Simulation summary

crystal  symmetry  theory  energy of mixing from Bi2SSe2 and Sb2SSe2 in the R-3m structure [meV/atom]
BiSb3S2Se4  Pm  HSE06+D3(BJ)  -0.023